Computed values

Cu (space group Fm-3m), migration of the O interstitial
functional: r2SCAN + harmonic transition-state theory
remark: this method missed its lab check on diffusivities
log10 of the diffusion coefficient in m²/s at 100 °C: -14.4
log10 of the diffusion coefficient in m²/s at 400 °C: -10.8
log10 of the diffusion coefficient in m²/s at 800 °C: -9.2
activation energy for diffusion from the Arrhenius slope at 400 °C: 0.60 eV
log₁₀[D₀/(m² s⁻¹)] at 400 °C: -6.3